- RhCuAl4 (Cmmm): PBE electronic DOS in a window of about ±0.2 eV centered on the Fermi energy 0.417 states/eV per atom